Computed values

The Ge interstitial (Ge_i) in zirconium silicide (ZrSi2) (Cmcm) was studied in RPBE on r²SCAN geometries (remark: not checked against measurements; it pushes an atom of Si off its site), where its heat of solution of Ge from bulk germanium equals 3.19 eV.
Within r2SCAN meta-GGA, Zn on the Nb site (Zn_Nb) in NbAl3 intermetallic (I4/mmm) (chemical-potential range limited by precipitation of the pure elements or by vacancies forming spontaneously, without other compounds as competing phases) (remark: not checked against measurements) is found to have a heat of solution of bulk zinc at the Nb-rich limit of 3.25 eV and a heat of solution of bulk zinc at the Al-rich limit of 1.32 eV.
The Pt interstitial (Pt_i) in Ti3SiC2 (P63/mmc) was studied in RPBE on r²SCAN geometries (remark: not checked against measurements), where its heat of solution of Pt from bulk platinum equals 0.03 eV.
Within PBEsol on r²SCAN geometries, Cd on the N site (Cd_N) in molybdenum nitride (MoN) (Pnma) (chemical-potential range limited by precipitation of the pure elements or by vacancies forming spontaneously, without other compounds as competing phases) (remark: not checked against measurements; the perfect host can distort, which makes this less sure) is found to have a heat of solution of bulk cadmium at the Mo-rich limit of 7.35 eV and a heat of solution of bulk cadmium at the N-rich limit of 8.42 eV.
Within r2SCAN meta-GGA, Re on Al's site in TiAl3 (I4/mmm) (the lowest of the inequivalent sites) (remark: not checked against measurements) is found to have a heat of solution of rhenium (references: bulk Re and bulk Al) of 0.90 eV.
Interstitial Bi in Ta5N6 (P63/mcm) was studied in optB86b-vdW on r²SCAN geometries (remark: not checked against measurements; it pushes an atom of Ta off its site), where its heat of solution of Bi from bulk bismuth equals 7.55 eV.
Within PBEsol on r²SCAN geometries, Ca on the Ru site (Ca_Ru) in Ru2Al3 intermetallic (I4/mmm) (remark: not checked against measurements) is found to have a heat of solution of calcium (references: bulk Ca and bulk Ru) of 3.31 eV.
Within r²SCAN+rVV10 on rescaled r²SCAN geometries, Cl bound to the Nb vacancy in niobium carbide (NbC) (Fm-3m) (V_Nb-trapped Cl, 5 Nb/9 C coordination, host C relaxed away from lattice sites, V_Nb formation counted, Cl delivered by HCl with H2 evolved, pure Nb reference) (remark: not checked against measurements; the defect's cell may have distorted, which slightly raises its energy) is found to have an E_sol (no ZPE) of 7.01 eV and an E_sol incl. r2SCAN ZPE of 7.02 eV.
an extra Ag atom in amorphous silicon oxycarbide with 9% C and no H (charge 0, mean over cells' lowest sites) was studied in PBEsol on r²SCAN geometries (remark: not checked against measurements; the glass is a bond-switching model), where its insertion energy relative to bulk Ag equals 2.83 eV and its solution energy with a gas-phase Ag atom as reference equals -0.26 eV.
Within RPBE on r²SCAN geometries, In on N's site in ZrN (Fm-3m) (remark: not checked against measurements) is found to have an E_sol(In) vs. bulk In and N2 of 9.61 eV.
Li on the Zr site (Li_Zr) in zirconium boride (ZrB2) (P6/mmm) was studied in optB86b-vdW on r²SCAN geometries (remark: not checked against measurements; may not be converged with the cell's size), where its heat of solution of lithium (references: bulk Li and bulk Zr) equals 3.07 eV.
Within PBEsol on r²SCAN geometries, Ge on C's site in Ti2CN (I41/amd) (an ordered alloy) (remark: not checked against measurements) is found to have a dissolution energy of Ge with bulk Ge and diamond as reference states of 4.48 eV.
Within PBEsol on rescaled r²SCAN geometries, interstitial Cl in WC (P-6m2) (most stable site, Cl taken from HCl with release of H2) (remark: not checked against measurements; the small cell strains the interstitial, raising its energy) is found to have an E_sol (no ZPE) of 9.12 eV and an E_sol incl. r2SCAN ZPE of 9.14 eV.
Interstitial Fe in TaSi2 (P6222) was studied in r2SCAN meta-GGA (remark: not checked against measurements), where its heat of solution of Fe from bulk iron equals 1.99 eV.
Within PBEsol on rescaled r²SCAN geometries, S bound to the Si vacancy in nickel silicide (Ni3Si) (Pm-3m) (vacancy creation plus S insertion beside 12 Ni, H2S dissociating to supply S and give off H2, removed Si at the pure element's chemical potential) (remark: not checked against measurements) is found to have an E_sol (no ZPE) of 2.54 eV and an E_sol incl. r2SCAN ZPE of 2.42 eV.
Be on Ti's site in TiN (Fm-3m) (rich limits set by the pure elements or spontaneous vacancies, ignoring other compounds) was studied in r2SCAN meta-GGA (remark: not checked against measurements), where its heat of solution of bulk beryllium at the Ti-rich limit equals 1.75 eV and its heat of solution of bulk beryllium at the N-rich limit equals -0.47 eV.